First-principles data

[DFT-HSE06] Ir5Al3 in Cmmm, #65: formation energy per atom = -0.74 eV/atom